Computed values

compound	case	functional	remark	log10 of the net rate per site in s⁻¹, ignoring competing reactions (150 °C)	log10 of the net rate per site in s⁻¹, ignoring competing reactions (250 °C)	log10 of the net rate per site in s⁻¹, ignoring competing reactions (350 °C)
amorphous SiO2 with 4.1×10¹⁴ OH/cm²	reaction O-[C3H9Si]* + Al(iBu)3 → O-Al(iBu)2* + [C3H9Si]iBu (Al(iBu)3 = triisobutylaluminium) at a full inhibitor layer of (dimethylamino)trimethylsilane (bound by SiMe3(NMe2) + H* → SiC3H9* + C2H7N; 2.8 per nm²), less one molecule per cell,, 1.45 nm² cell, gas at 10 Pa	transition-state theory on r²SCAN+rVV10	not checked against measurements; includes a rearrangement of the surface; one patch of a glass that a learned potential made; the slab has a lower form; with estimated vibrations	-21.6	-18.2	-15.9